Computed values

DFT-PBEsol gives the (001) surface of Cu2Sb [P4/nmm] (6.2 Å film) (remark: doubtful) a density of states N(E) averaged over approximately E_F ± 0.2 eV of 0.368 states/eV per atom. PET-OMat-S+D3(BJ) (machine-learned potential) predicts that BiSb3S3Te3 [Cm] has a volume of 28.0 A^3/atom. DFT (r2SCAN) predicts that In3GaP4 [Cm] has a volume of 24.3 A^3/atom. rev-vdW-DF2 predicts that Vac_Cl⁰ (next to 3 W) in WMoP2Cl2 [P3m1] (+2.25% biaxial strain in the (0001) plane, 24-atom supercell) has a theoretical energy gap between occupied and unoccupied states of 0.000 eV. DFT-PBE predicts that the (100) surface plane of rutile MgF2 (4.7-Å-thick slab) has a surface formation energy of 0.66 J/m^2. DFT-PBE predicts that As_Al⁰ (next to 3 As and 1 Sb) in Al5PAs2Sb2 [Cm] (30-atom supercell) has a theoretical maximum gap around the Fermi energy of 0.432 eV and a theoretical energy gap between occupied and unoccupied states of 0.432 eV. DFT-PBE predicts that Nb3W [Fm-3m] has a density of states N(E) averaged over approximately E_F ± 0.4 eV of 1.040 states/eV per atom. DFT-PBE predicts that the (100) surface plane of ordered Ta0.5Nb0.5P [Imm2] (5.0-Å-thick slab) (remark: doubtful: it includes the strain energy of another functional's geometry) has a surface formation energy of 2.81 J/m^2. DFT-PBEsol predicts that Sb_Si (site 2 of 2) in HfZrSi2O8 [I-4m2] (1-in-6 replacement) has a net spin magnetization integrated over the cell of 1 μ_B and a maximum site-projected spin moment of 0.231 μ_B. DFT-PBEsol predicts that Ta3Zr3Sn2 [Pmm2] has a mass density of 11.11 g/cm^3, an average nearest-neighbor distance of 2.740 Å, a length of lattice vector a of 5.346 Å, a lattice parameter b of 5.436 Å, a c-axis length of 5.421 Å and an average distance d_avg from Zr to the 14 nearest atoms of 3.147 Å. optB88-vdW gives ordered Sn0.2Si0.8C [Cm] a hole conductivity effective mass (directional harmonic mean) of 0.627 mₑ. DFT (LDA) gives N_O (site 4 of 4) in ZnSiO3 [Imm2] (N doping level: 5.56%) a net spin magnetization integrated over the cell of 1 μ_B and a maximum site-projected spin moment of 0.449 μ_B. PBE+D3 predicts that a 2D sheet of Sb2SeTe2 [R3m] (2 monolayers) (remark: doubtful) has a CBM depth below vacuum of 4.66 eV. DFT-PBE predicts that a thin film exposing the (110) face of ScAg (thickness t ≈ 12 Å) has a length of lattice vector a of 3.440 Å, a lattice parameter b of 4.865 Å, an average nearest-neighbor distance of 2.914 Å and a z_max − z_min of the atomic positions of 9.656 Å. DFT-PBE gives Ga_Al⁰ (4-fold site) in Ga2Al2N3As [P3m1] (32-atom supercell) an average outward displacement of the defect's nearest neighbors of 0.058 Å and a largest displacement magnitude among host-lattice atoms of 0.139 Å. DFT (r2SCAN) predicts that the (001) surface plane of MgO (10.4-Å-thick slab) has a theoretical band gap of 4.34 eV. In the lab, bulk MgO (rock-salt, Fm-3m) shows a band gap of 7.8 eV (approximate). RPBE predicts that Ga6PNAs4 [Cm] (remark: doubtful: it includes the strain energy of another functional's geometry) has a mixing energy relative to Ga3PAs2 and Ga3NAs2 in the Cm structure of 16.16 meV/atom. DFT-PBEsol predicts that a thin film exposing the (100) face of AlCu (thickness t ≈ 11 Å) (remark: doubtful) has a density of states N(E) averaged over approximately E_F ± 0.2 eV of 0.361 states/eV per atom. DFT-PBE gives Al_Si in wurtzite Si0.5Ge0.5 (1-in-18 replacement) (remark: doubtful: it includes the strain energy of another functional's geometry) a substitution energy of 0.30 eV. DFT-PBEsol gives the (010) surface plane of SrCaNi4As4 [C2/m] (8.2-Å-thick slab) a surface formation energy of 1.04 J/m^2. revPBE gives the (100) surface plane of In3P2As [Imm2] (4.2-Å-thick slab) a theoretical band gap of 1.71 eV. PET-OMat-S (machine-learned potential) predicts that the (11-20) surface plane of WC-type VN (5.4-Å-thick slab) has a surface formation energy of 3.03 J/m^2. LDA (VWN) predicts that a 2D sheet of ordered InBr0.5I0.5 [Amm2] (2 monolayers) has a theoretical minimum direct band gap of 1.534 eV. DFT-PBE predicts that Vac_Ba⁰ (6-fold site) in Ba3TiMoO8 [R3m] (26-atom supercell) has a theoretical maximum gap around the Fermi energy of 2.705 eV and a theoretical energy gap between occupied and unoccupied states of 0.000 eV. PBE+D3(BJ) predicts that ordered AgCl0.5Br0.5 [R-3m] has a volume of 22.6 A^3/atom. DFT-PBE gives the (010) surface plane of m-HfO2 (10.3-Å-thick slab) (remark: doubtful: it includes the strain energy of another functional's geometry) a surface formation energy of 2.68 J/m^2. DFT (r2SCAN) gives the (100) surface plane of YNi2B2C [I4/mmm] (7.0-Å-thick slab) a workfunction of 4.10 eV. DFT-PBE predicts that the (110) surface plane of chalcopyrite CuGaSe2 [I-42d] (7.9-Å-thick slab) (remark: doubtful: it includes the strain energy of another functional's geometry) has a surface formation energy of 0.31 J/m^2. RPBE gives O_i⁰ in YPtBi [R3m] (-1.5% biaxial (111) strain, 24-atom supercell, elemental reference states) (remark: doubtful: it includes the strain energy of another functional's geometry) a formation energy E_f of -1.00 eV. PBE0@PBE predicts that a thin film exposing the (11-20) face of SrPbCl4 (approximately 8 Å thick, {110} in cubic notation, with mercury replacing the outermost lead) has an ionization potential (IP) of 7.58 eV. mBJ predicts that O_i⁰ in Ge2N2O [Cmc21] (30-atom supercell) has a theoretical maximum gap around the Fermi energy of 3.478 eV and a theoretical energy gap between occupied and unoccupied states of 3.478 eV. hybrid DFT (HSE06) predicts that Na2TaNbO6 [P4/m] has a theoretical band gap of 3.27 eV.